First-principles data

r2SCAN run on Ni8In in I4/mmm, no spin finished: volume = 11.4 Å³/atom
HSE06 run on orthorhombic Pt2Se3 in Cmcm, #63 finished: density of states within about 0.2 eV of the Fermi level = 0.175 states/eV per atom
r2SCAN run on tetragonal Nb7Si in I4/mmm, #139 finished: density = 8.089 g/cm³, mean distance to the nearest neighbour = 2.819 Å, lattice constant a = 4.641 Å, lattice constant c = 12.93 Å, mean distance from the Nb site to its first shell of neighbours = 2.959 Å
PBEsol run on trigonal Li2SnF6 in P321, #150, biaxial ε∥ = -1%, (10-10) plane (remark: doubtful: the cell isn't fully relaxed) finished: energy relative to the unstrained cell = 0.591 meV/atom, mean in-plane stress, positive in tension = -0.542 GPa